Simulation summary

Calculations on a complex of a B-for-Ga substitution and a N vacancy defect in wurtzite gallium nitride (charge +1, C3v symmetry, local vibrational mode: the 5th highest of 5, 2-fold degenerate, in a phonon gap) with r²SCAN (remark: its lab check passed, but had no case like this) yield an isotope shift of the harmonic wavenumber (¹⁰B in place of ¹¹B at the defect's B) of 3.6 cm-1. With r²SCAN, we obtain for a complex of a Ca-for-Ga substitution and a Si-for-Ga substitution in beta-gallium oxide (C2/m) (charge 0, at a 6-fold site of Ga and a 4-fold site of Ga, C1 symmetry, local vibrational mode: the 3rd highest of 4, mainly a stretch of O-Si) (remark: its lab check passed, but had no case like this; may lie within the host's longitudinal optical band) an isotope shift of the harmonic wavenumber (³⁰Si in place of ²⁸Si at the defect's Si) of -8.6 cm-1 and an isotope shift of the harmonic wavenumber (¹⁸O in place of ¹⁶O at an O 1.66 Å from the defect's Si) of -10.1 cm-1. Calculations on a complex of a N-for-O substitution and an In vacancy defect in bixbyite indium oxide (Ia-3) (charge 0, C1 symmetry, local vibrational mode: the highest of 2, mainly a stretch of O-N) with r²SCAN (remark: its lab check passed, but had no case like this) yield an isotope shift of the harmonic wavenumber (¹⁵N in place of ¹⁴N at the defect's N) of -26.7 cm-1 and an isotope shift of the harmonic wavenumber (¹⁸O in place of ¹⁶O at an O 1.25 Å from the defect's N) of -36.9 cm-1. Calculations on S on Si's site in 4H-SiC (P63mc) (4H polytype, charge +2, C3v symmetry, local vibrational mode: the 3rd highest of 3, mostly of atoms other than the defect's S, in a phonon gap) with r²SCAN (remark: its lab check passed, but had no case like this) yield an isotope shift of the harmonic wavenumber (³⁴S in place of ³²S at the defect's S) of -1.5 cm-1 and an isotope shift of the harmonic wavenumber (¹³C in place of ¹²C at a C 1.80 Å from the defect's S) of -17.3 cm-1. With r²SCAN, we obtain for a complex of a Si-for-Hf substitution and a Sr-for-Hf substitution in ferroelectric orthorhombic hafnium oxide (charge -2, C1 symmetry, local vibrational mode: the highest of 3) (remark: its lab check passed, but had no case like this) an isotope shift of the harmonic wavenumber (³⁰Si in place of ²⁸Si at the defect's Si) of -6.0 cm-1. Calculations on Al on La's site next to Ge on La's site in hexagonal La2O3 (P-3m1) (charge -1, C1 but nearly Cs symmetry, local vibrational mode: the 2nd highest of 4, mainly a stretch of O-Al) with r²SCAN (remark: its lab check passed, but had no case like this) yield an isotope shift of the harmonic wavenumber (¹⁸O in place of ¹⁶O at an O 1.79 Å from the defect's Al) of -17.9 cm-1. With r²SCAN, we obtain for a complex of a C-for-As substitution and a B vacancy defect in cubic boron arsenide (charge -1, C3v symmetry, local vibrational mode: the 5th highest of 5, 2-fold degenerate, in a phonon gap) (remark: its lab check passed, but had no case like this; the ground state's spin is unsure; another spin is lower in r2SCAN) an isotope shift of the harmonic wavenumber (¹³C in place of ¹²C at the defect's C) of -5.2 cm-1. Calculations on a complex of a F-for-S substitution and a N-for-S substitution in molybdenite (molybdenum disulfide) (P6_3/mmc) (2H polytype, at the measured lattice, charge -1, Cs symmetry, local vibrational mode: the 3rd highest of 5) with r²SCAN yield an isotope shift of the harmonic wavenumber (¹⁵N in place of ¹⁴N at the defect's N) of -15.4 cm-1.